## PbSiO3 (lead(II) metasilicate) [R-3, #148]
HSE06+D3 results
calculated band gap: 3.29 eV

## AlBa3Sb3 [Cmce, #64]
r²SCAN+rVV10 results
density: 4.96 g/cm³
energy above competing phases: -29 meV/atom
cohesive energy: 3.82 eV/atom
experiment: density = 4.998 g/cm³ (orthorhombic, calculated from the unit cell, X-ray diffraction)

## WO3 (tungstia) [P21/c, #14]
Boltzmann equation in r²SCAN results
share of the lattice thermal conductivity that is tunnelling between modes at 300 K by the Boltzmann equation in r2SCAN: 6.38 %
ratio of the lattice thermal conductivity in r2SCAN at 300 K in the best direction to that in the worst: 1.82
lattice thermal conductivity in r2SCAN at 300 K in the worst direction: 6.14 W/(m K)
mean width of the phonons, as a share of their frequency, in r2SCAN at 300 K: 1.7 %
mean lattice thermal conductivity at 300 K by the Boltzmann equation in r2SCAN: 8.53 W/(m K)

## wolframite-type scandium orthotantalate [P2/c, #13]
the Bethe-Salpeter equation (on r²SCAN's bands) results
binding energy of the lowest singlet exciton by the Bethe-Salpeter equation: 0.868 eV
height of the lowest singlet exciton above the lowest triplet: 106.3 meV
separation of the lowest singlet from the first that isn't dark: 112 meV
height of the first bright exciton above the lowest singlet: 176 meV

## PaYTe4 [R-3m, #166]
r²SCANh results
magnetic moment: 0.00 μB per atom

## VP2O7 [P21, #4]
r²SCAN+U results
remark: the magnetic order is undecided
largest atomic moment: 0.82 μB
magnetisation: 0.09 T
lead of parallel spins over the best other order: 0.0 meV per magnetic atom

## MgB4 (magnesium tetraboride) [Pnma, #62]
r2SCAN meta-GGA results
lattice thermal conductivity in its best direction at 300 K by the Boltzmann equation in r2SCAN: 16.83 W/(m K)
rise in the lattice thermal conductivity in r2SCAN at 300 K with one isotope of each element: 8.6 %

## BeCu2GeS4 [I-42m, #121]
Boltzmann equation in the hybrid HSE06 results
share of the lattice thermal conductivity that is tunnelling between modes at 300 K by the Boltzmann equation in HSE06: 1.79 %
ratio of the best direction's lattice thermal conductivity to the worst's at 300 K by the Boltzmann equation in HSE06: 1.09
lattice thermal conductivity in its worst direction at 300 K by the Boltzmann equation in HSE06: 8.12 W/(m K)
mean width of the phonons, as a share of their frequency, at 300 K by the Boltzmann equation in HSE06: 2.25 %
mean lattice thermal conductivity in HSE06 at 300 K: 8.59 W/(m K)